Crystal, Space group, Case, Theory, Remark, Average volume per atom [A^3/atom]
Ta3MoRu4Au4, Imm2, -, MACE-MPA-0 (machine-learned potential), -, 16.3
LiCdPTe4, I-4, -2.4% uniaxial strain along [110], optB88-vdW, -, 33.8
Nb6C3N2, C2/m, -, PBEsol, -, 11.7
CoPt3O6, Cmmm, at 2 GPa, SevenNet-0 (machine-learned potential), not the ground state, 11.5